{"compound": "(010) CsRbO2Cl surface", "space_group": "Cm", "system": "9.7 Å film", "method": "MACE-MPA-0 (machine-learned potential)", "specific surface energy [J m-2]": 0.22}
{"compound": "La6CoZn2", "space_group": "P-62m", "method": "DFT (PBEsol)", "DOS near E_F (about ±0.4 eV) [states/eV per atom]": 1.181}